Calculated properties

Task: estimate the optB88-vdW result for Li2O (space group Fm-3m).
Answer: computed smallest direct gap 5.437 eV

Q: What does HSEsol give for GaAlNP (space group Pmc21)?
A: The computed smallest direct gap is 1.139 eV.

Task: estimate the r2SCAN result for HfGeO₄ (space group Cmmm) (pressure: 10 GPa).
Answer: computed smallest direct gap 2.453 eV

Q: What does HSE06 give for SnPbSeTe (space group Pmm2)?
A: The computed smallest direct gap is 0.648 eV.

Task: estimate the DD-r2SCANH result for Rb₂S (space group P4₂/mnm).
Answer: computed smallest direct gap 3.269 eV

Task: estimate the HSE06 result for Mg₅S₄Te (space group I4̄m2) (ε_biax = +2.25% in the (001) plane).
Answer: computed smallest direct gap 2.976 eV, energy relative to the unstrained cell 3.325 meV/atom and mean in-plane stress, positive in tension 0.944 GPa

Q: What does GW (G0W0@PBEsol) give for KLiSe (space group P4/nmm)?
A: The computed smallest direct gap is 4.214 eV.

Task: estimate the HSE06 result for LuCuO₂ (space group R3̄m).
Answer: computed smallest direct gap 4.090 eV